## amorphous InGaO_x (In/Ga = 3/1), O atom (neighbours In at 2.10 Å (which has 6 O), In at 2.13 Å (5 O), In at 2.20 Å (6 O), In at 2.48 Å (6 O); 2.49 Å from the defect) at interstitial H (charge -1; as H on metal; nearest metals In at 1.8 Å, In at 2.0 Å, Ga at 2.8 Å, In at 3.0 Å and Ga at 3.7 Å)
HSE06 ΔSCF on r2SCAN geometries results
remark: not checked against measurements; a learned potential made the glass; usually not the lowest form at this charge; without the cell's charged background, about 0.2 eV higher per unit of positive charge
O 1s BE shift vs. mean O BE of the defect-free film: -0.69 eV

## amorphous InGaZnO4 with a low mass density of 5.53 g cm⁻³, O atom (neighbours Ga at 1.82 Å (which has 4 O), Zn at 1.96 Å (4 O), In at 2.05 Å (5 O)), defect-free, melt-quenched sample 2
r2SCAN ΔSCF results
remark: not checked against measurements; a learned potential made the glass
O 1s BE shift vs. mean O BE of the defect-free film: 0.22 eV

## hydroxylated (-111) surface of monoclinic ZrO2 with 4.5 bridging OH groups per nm², O atom (in HO2; bonded to O, and to 2 Zr of the surface; accepting an H bond from O) of reacted H2O2 (split into HO2 (on Zr) and H (on O)), adsorbed at a surface density of 0.75 × 10¹⁴ per cm²
r2SCAN ΔSCF on r2SCAN+rVV10 geometries results
remark: not checked against measurements; other products may be lower; less sure, as electrons probably drifted into a level that the hole pulls down
O 1s XPS chemical shift vs. O bonded to both H and O in the free H2O2 molecule: -3.97 eV
final-state (screening) part of the O 1s shift (relative to O bonded to H and O in gaseous H2O2): -3.25 eV

## hexagonal La2O3 [P-3m1], antimony on the lanthanum site, charge 0, atom: O with 1 Sb at 2.05 Å and 3 La at 2.43 Å, 2.1 Å from the defect
HSE06 ΔSCF on r2SCAN geometries results
remark: such values missed their lab check
ΔE_B(O 1s) relative to the same site in the perfect lattice: 0.64 eV
O 1s BE shift referenced to the mean over O sites in the pristine host: 0.77 eV

## hydroxylated α-cristobalite SiO2(101) (single silanols, 4.9 OH/nm²), O atom (in a molecule with no bond to the surface; bonded to H and S; donating an H bond to O) of intact adsorbed MeSO3H, adsorbed at a surface density of 0.61 × 10¹⁴ per cm²
HSE06 ΔSCF on r2SCAN+rVV10 geometries results
remark: not checked against measurements
core-level O 1s binding-energy shift (relative to O bonded to H and S in gaseous MeSO3H): -1.11 eV

## wurtzite BeO, oxygen vacancy defect complexed with a beryllium vacancy defect, charge -2, atom: O with 3 Be at 1.54 to 1.55 Å, 1.8 Å from the defect
PBEsol ΔSCF on r2SCAN geometries results
remark: such values missed their lab check
O 1s core-electron binding energy shift (ΔCEBE) relative to the pristine lattice: -2.72 eV

## hydroxylated monoclinic HfO2(-111) surface (2.3 terminal OH/nm², 2.3 bridging OH/nm²), O atom (bonded to C, and to Hf of the surface; one of 2 alike) of intact adsorbed tricarbonyl(2,3-dimethylbutadiene)ruthenium, adsorbed at a surface density of 0.76 × 10¹⁴ per cm²
HSE06 ΔSCF on r2SCAN+rVV10 geometries results
remark: not checked against measurements
core-level O 1s binding-energy shift (relative to O bonded to C in gaseous Ru(dmbd)(CO)3): -0.02 eV

## anatase TiO2(001) hydroxylated to 4.7 terminal OH groups/nm², O atom (in C2F3O2; bonded to C; accepting an H bond from O) of the adsorbed product of the step OH* + CF3COOH → O2CCF3* + H2O, adsorbed at a surface density of 0.78 × 10¹⁴ per cm²
HSE06 ΔSCF on r2SCAN+rVV10 geometries results
remark: not checked against measurements; the real surface's full reconstruction is left out; the product may have lower forms
E_B(O 1s) − E_B(O 1s, O bonded to C in CF3COOH gas): -1.86 eV

## wurtzite GaN [P63mc], As on N's site next to O on N's site, charge +1, atom: O with 4 Ga at 2.00 to 2.03 Å, part of the defect
HSE06 ΔSCF on r2SCAN geometries results
remark: such values missed their lab check
O 1s core-level shift with respect to O_N in the +1 charge state: -0.08 eV

## non-crystalline Al2O3 layer over a non-crystalline In3GaZn2O8 underlayer, O atom (bonded to 3 Al at 1.77 to 1.97 Å; 2.8 Å from the defect's centre; 2.6 Å into the amorphous Al2O3 from the interface) at an O vacancy (charge 0; 4.2 Å into the amorphous Al2O3 from the interface) in a stack
r2SCAN ΔSCF on HSE06 geometries results
remark: atoms' shifts narrowly missed their lab check; one small model of the interface
ΔBE (O 1s, same atom, with defect minus without): 1.22 eV

## HfO2/SiO2/Si(001) stack with La doping in the dielectric, O atom (bonded to 2 Si at 1.61 to 1.69 Å with an angle of 134°; 3.5 Å from the defect's centre; 0.9 Å into the amorphous SiO2 from the Si/SiO2 interface at the channel's lower face) at a Si dangling bond (backed by three Si) (charge -1; 0.4 Å into the Si from the Si/SiO2 interface at the channel's lower face) in a stack
PBEsol ΔSCF on HSE06 geometries results
remark: atoms' shifts narrowly missed their lab check; one small model of the interface
ΔBE (O 1s, same atom, with defect minus without): -0.41 eV
contribution of initial-state effects to the oxygen 1s XPS shift compared with the same atom without the defect: -0.38 eV
final-state contribution to the O 1s core-level shift relative to the same atom without the defect: -0.03 eV

## amorphous InZnO_x (In/Zn = 1/1), O atom (neighbours Zn at 2.06 Å (which has 4 O), In at 2.11 Å (5 O), In at 2.13 Å (5 O), In at 2.15 Å (6 O); 2.65 Å from the defect) at an O vacancy holding one H (charge +1; as H on metal; the missing O was bonded to 3 In and 1 Zn; nearest metals Zn at 2.0 Å, In at 2.2 Å, In at 2.2 Å, In at 2.7 Å and Zn at 3.3 Å)
HSE06 ΔSCF on r2SCAN geometries results
remark: not checked against measurements; a learned potential made the glass; without the cell's charged background, about 0.2 eV higher per unit of positive charge
O 1s BE shift vs. mean O BE of the defect-free film: 0.34 eV

## monoclinic HfO2(010) sandwiched between TiN(001) electrodes, O atom (bonded to 3 Hf at 2.08 to 2.23 Å; 2.3 Å from the defect's centre; 3.6 Å into the monoclinic HfO2(010) from the electrode's outer plane) at H on O's site (1.8 Å into the monoclinic HfO2(010) from the electrode's outer plane) in a stack
r2SCAN ΔSCF results
remark: atoms' shifts narrowly missed their lab check; one small model of the interface; the stack has a lower, rebuilt form; the shift's zero is unsure by a few tenths of an eV
O 1s BE shift (zero at the mean line of defect-free monoclinic HfO2(010), 3–5.5 Å from the metal): -0.20 eV

## bare Si(100), with buckled dimers (p(2×2)), O atom (in C5MoO5; bonded to C; O-C 1.15 Å; one of 3 alike) of reacted Mo(CO)6 (split into C5MoO5 (on Si) and CO (on Si)), coverage 0.85 per nm²
PBEsol ΔSCF on r2SCAN+rVV10 geometries results
remark: not checked against measurements; other products may be lower
core-level O 1s binding-energy shift (relative to O bonded to C in gaseous hexacarbonylmolybdenum): -1.56 eV

## SiO2 on Si(001) under 1.5% biaxial tension, O atom (bonded to 2 Si at 1.63 to 1.68 Å with an angle of 121°; 3.3 Å from the defect's centre; 0.5 Å into the Si from the interface) at a Si dangling bond (backed by three Si, a model of the Pb1 centre) (charge 0; spin moment 1 μB; 1.1 Å into the Si from the interface) in a stack
HSE06 ΔSCF results
remark: atoms' shifts narrowly missed their lab check; one small model of the interface; the mean of any spin-split line; includes this model's interface dipole
O 1s chemical shift from the average binding energy in the bulk-like region of the amorphous SiO2 in the absence of the defect: -1.57 eV

## SiO2 on Si3N4 (model 2), O atom (bonded to 3 Si at 1.80 to 1.86 Å; 1.8 Å from the defect's centre; 2.1 Å into the amorphous Si3N4 from the interface) at a Si dangling bond (backed by three N) (charge +1; 2.0 Å into the amorphous Si3N4 from the interface) in a stack
PBEsol ΔSCF on HSE06 geometries results
remark: atoms' shifts narrowly missed their lab check; one small model of the interface; a final state kept from drawing electrons into an empty level; includes this model's interface dipole
O 1s chemical shift from the average binding energy in the bulk-like region of the amorphous SiO2 in the absence of the defect: 1.29 eV
initial-state O 1s CLS vs. the mean line of the defect-free a-SiO2 interior: 2.34 eV
final-state contribution to the O 1s core-level shift relative to the mean line inside defect-free amorphous SiO2: -1.05 eV